PBEsol predicts that ordered Ge2.5Si1.5C [R3m, rhombohedral] has an enthalpy of formation of 0.45 eV atom⁻¹.